Compound  Symmetry  Method  Average DOS within approximately ±0.2 eV of the Fermi level [states/eV per atom]  avg. Fermi velocity vF [10⁵ m/s]  Near-EF spin polarization [%]  Maximum local spin moment [Bohr magnetons]
cubic AlMn₂Nb  Fm3̄m  LAK  0.585  4.200  -2.39  3.630